First-principles data

C occupying an interstitial site at an asymmetric Σ = 75 grain boundary (52.2°, boundary planes (3 -4 0) and (2 -11 10)) in CsCl-type NiAl, site 98 of 108, sorted from most to least stable with an ML potential, 0.81 solute atoms nm⁻² by RPBE (remark: not checked against measurements; may depend on the cell's size) => E_seg (vs. most stable site in bulk NiAl, negative = bound) 0.00 eV